Relaxed structures from a DFT study of atomic W adsorbed on Si-terminated tetragonal WSi2(112) precovered with 14.5 F per nm²

They can include metastable forms and reference structures, such as a clean host or a free molecule. Learned potentials proposed many of the starting structures, and made any amorphous part.

A slab (F18Si60W25), relaxed in rev-vdW-DF2 with the first 48 atoms held:
103
Lattice="12.8777 0 0 -3.2607 9.6582 0 0 0 25" pbc="T T F"
Si 3.079 3.092 6
Si 9.518 3.092 6
Si -0.154 6.311 6
Si 6.285 6.311 6
Si 3.051 9.531 6
Si 9.49 9.531 6
Si 5.51 2.3 6.67
Si 11.949 2.3 6.67
Si 2.276 5.519 6.67
Si 8.715 5.519 6.67
Si -0.957 8.739 6.67
Si 5.482 8.739 6.67
W 1.479 1.485 7.322
W 7.918 1.485 7.322
W 4.685 4.705 7.322
W 11.124 4.705 7.322
W 1.451 7.924 7.322
W 7.89 7.924 7.322
Si 3.887 0.671 7.973
Si 10.326 0.671 7.973
Si 0.654 3.89 7.973
Si 7.093 3.89 7.973
Si 3.86 7.109 7.973
Si 10.299 7.109 7.973
Si 3.085 3.098 8.643
Si 9.524 3.098 8.643
Si -0.148 6.317 8.643
Si 6.29 6.317 8.643
Si 3.057 9.537 8.643
Si 9.496 9.537 8.643
W 5.493 2.283 9.294
W 11.932 2.283 9.294
W 2.26 5.503 9.294
W 8.699 5.503 9.294
W -0.973 8.722 9.294
W 5.465 8.722 9.294
Si 1.462 1.468 9.946
Si 7.901 1.468 9.946
Si 4.668 4.688 9.946
Si 11.107 4.688 9.946
Si 1.435 7.907 9.946
Si 7.874 7.907 9.946
Si 3.893 0.676 10.616
Si 10.332 0.676 10.616
Si 0.66 3.896 10.616
Si 7.099 3.896 10.616
Si 3.866 7.115 10.616
Si 10.304 7.115 10.616
W 3.081 3.086 11.235
W -0.17 6.285 11.205
W 6.268 6.293 11.229
W 9.477 9.536 11.224
W 9.495 3.091 11.278
W 3.042 9.526 11.26
Si 5.495 2.236 12.004
Si 2.261 5.528 11.95
Si 8.723 5.526 12.034
Si -1.038 8.746 12.043
Si 5.424 8.7 12.018
Si 11.977 2.251 12.062
Si 4.64 4.729 12.493
Si 7.871 7.937 12.545
Si 1.517 1.516 12.598
Si 7.897 1.518 12.682
Si 11.119 4.718 12.743
Si 1.414 7.903 12.68
W 3.933 0.679 13.235
W 10.311 0.708 13.224
W 7.063 3.945 13.181
W 0.788 3.953 13.236
W 3.87 7.037 13.222
W 10.312 7.2 13.266
Si -0.163 6.306 13.735
Si 3.253 3.059 13.758
Si 9.551 3.16 13.82
Si 6.358 6.486 13.79
Si 3.033 9.446 13.814
Si 8.682 8.815 14.573
W 5.273 4.526 14.876
Si 8.564 0.037 14.951
Si 11.534 1.756 15.091
F -0.307 3.087 15.052
F 2.608 6.565 15.128
F -0.555 9.234 15.179
Si 1.962 5.004 15.277
F 0.013 0.701 15.411
Si 8.009 4.509 15.529
Si -1.486 7.892 15.518
F 8.985 5.802 15.618
Si 4.435 1.317 15.695
F 5.348 8.313 15.813
F 8.092 8.357 15.998
F 8.103 1.058 16.107
F 5.425 2.655 16.058
F 3.418 4.579 16.118
F -0.417 6.949 16.284
F 3.151 1.788 16.544
F 6.668 5.084 16.49
F 5.123 0.216 16.635
F 10.99 1.917 16.576
F 1.093 4.942 16.604
F 8.568 3.542 16.662
F -2.309 8.371 16.799

A slab (F18Si60W25), relaxed in rev-vdW-DF2 with the first 48 atoms held:
103
Lattice="12.8777 0 0 -3.2607 9.6582 0 0 0 25" pbc="T T F"
Si 3.079 3.092 6
Si 9.518 3.092 6
Si -0.154 6.311 6
Si 6.285 6.311 6
Si 3.051 9.531 6
Si 9.49 9.531 6
Si 5.51 2.3 6.67
Si 11.949 2.3 6.67
Si 2.276 5.519 6.67
Si 8.715 5.519 6.67
Si -0.957 8.739 6.67
Si 5.482 8.739 6.67
W 1.479 1.485 7.322
W 7.918 1.485 7.322
W 4.685 4.705 7.322
W 11.124 4.705 7.322
W 1.451 7.924 7.322
W 7.89 7.924 7.322
Si 3.887 0.671 7.973
Si 10.326 0.671 7.973
Si 0.654 3.89 7.973
Si 7.093 3.89 7.973
Si 3.86 7.109 7.973
Si 10.299 7.109 7.973
Si 3.085 3.098 8.643
Si 9.524 3.098 8.643
Si -0.148 6.317 8.643
Si 6.29 6.317 8.643
Si 3.057 9.537 8.643
Si 9.496 9.537 8.643
W 5.493 2.283 9.294
W 11.932 2.283 9.294
W 2.26 5.503 9.294
W 8.699 5.503 9.294
W -0.973 8.722 9.294
W 5.465 8.722 9.294
Si 1.462 1.468 9.946
Si 7.901 1.468 9.946
Si 4.668 4.688 9.946
Si 11.107 4.688 9.946
Si 1.435 7.907 9.946
Si 7.874 7.907 9.946
Si 3.893 0.676 10.616
Si 10.332 0.676 10.616
Si 0.66 3.896 10.616
Si 7.099 3.896 10.616
Si 3.866 7.115 10.616
Si 10.304 7.115 10.616
W 3.072 3.075 11.233
W 9.517 3.073 11.22
W -0.177 6.306 11.241
W 6.268 6.308 11.243
W 9.496 9.521 11.232
W 3.041 9.527 11.253
Si 11.969 2.25 12.047
Si 2.241 5.49 11.987
Si 8.708 5.493 12.008
Si 5.446 8.681 12.045
Si 5.497 2.284 12.056
Si -1.056 8.752 12.078
Si 7.891 7.934 12.47
Si 1.336 7.988 12.474
Si 1.528 1.517 12.573
Si 7.945 1.577 12.612
Si 4.6 4.617 12.691
Si 11.116 4.688 12.758
W 10.331 0.683 13.223
W 0.716 3.936 13.235
W 7.149 3.976 13.204
W 3.724 7.151 13.198
W 3.971 0.687 13.279
W 10.291 7.152 13.303
Si 9.542 3.127 13.782
Si -0.076 6.337 13.766
Si 3.189 9.613 13.77
Si 3.042 2.995 13.858
Si 5.92 6.134 13.878
Si 8.592 8.744 14.582
W 1.788 7.865 14.835
Si 8.561 0.182 14.986
F -0.223 2.709 15.05
Si 11.386 1.637 15.208
F 9.299 5.922 15.159
F -1.291 9.648 15.367
Si 8.07 4.814 15.467
Si -1.561 8.052 15.488
Si 4.543 1.139 15.733
Si 1.192 4.67 15.695
F 7.858 8.002 15.807
F 12.449 0.405 15.854
F 5.263 8.52 15.921
F 5.696 2.239 15.952
F 8.238 1.307 16.09
F 2.07 6.08 16.09
F -0.077 7.708 16.225
F 7.028 5.575 16.427
F 2.026 9.382 16.437
F 8.816 3.89 16.534
F -0.157 4.965 16.52
F 10.81 2.09 16.613
F 1.988 3.658 16.645
F -2.428 7.798 16.802
F 3.524 1.419 16.92
